Calculated properties

r²SCAN+U gives a neutral O vacancy defect in Li$_4$Cr$_2$Si$_3$O$_{10}$ (C2/c) (O-rich) a defect formation energy of 5.7 eV.